- δ1-molybdenum mononitride: AM05+SOC average DOS within approximately ±0.2 eV of the Fermi level 0.547 states/eV per atom